Formula; Space group; Method; Result
monoclinic LaCCl; C2/m; r2SCAN+rVV10; E_exf 13.3 meV/Å^2
α-germanium selenide; Pnma; optB86b-vdW; E_exf 33.3 meV/Å^2
triclinic Sb3SeS3; P-1; r2SCAN+rVV10; "E_exf 19.5 meV/Å^2; IP of the freestanding monolayer 4.84 eV; areal magnetization of an isolated monolayer 0 μB per nm²; computed band gap increase from bulk to freestanding monolayer 0.00 eV; ΔE_vac across an isolated layer 0.00 eV"
2H-tin disulfide; -; r2SCAN+rVV10; E_exf 16.1 meV/Å^2
rhombohedral tungsten sulfide W4S9; R3m; r2SCAN+D4; "E_exf 11.7 meV/Å^2; IP of the freestanding monolayer 6.06 eV; areal magnetization of an isolated monolayer 0 μB per nm²; computed ΔE (lowest direct gap − fundamental gap, free-standing 1L) 0.00 eV; computed band gap increase from bulk to freestanding monolayer 0.01 eV"
trigonal manganese ferrite; P3m1; r2SCAN+U+rVV10; E_exf 35.3 meV/Å^2
monoclinic SnGeS3; P21/m; rev-vdW-DF2; E_exf 19.0 meV/Å^2
tetragonal vanadium telluride V3Te2; I4/mmm; r2SCAN+rVV10; E_exf 28.0 meV/Å^2